Task: estimate the r2SCAN+rVV10 result for orthorhombic Rh2S3 (001) covered by B1 MgO (100), coincidence cell 2.
Answer: separation work 0.424 J/m2, minimum distance across the interface d_min 2.55 Å and interface dipole -0.665 eV

Task: estimate the r2SCAN meta-GGA result for Ca3Mo deposited on a-Al2O3 (remark: a learned potential made the glass).
Answer: work function of the separated electrode 2.78 eV

Q: What does r2SCAN+rVV10 give for Ir(001) on ThO2(110) (fluorite structure) (remark: this method failed a lab check: a work of adhesion's change between two substrates)?
A: The ideal work of separation (W_sep) is 1.66 J/m2, the adhesion energy W_ad (capped at twice the metal's surface energy) is 1.66 J/m2 and the θ_c is 122 deg.

Q: What does r2SCAN+rVV10 give for TiO2 (100) [P4_2/mnm] covered by cubic CsPbBr3 (100)?
A: The separation work is 0.349 J/m2, the minimum distance across the interface d_min is 2.81 Å and the interface dipole is -1.48 eV.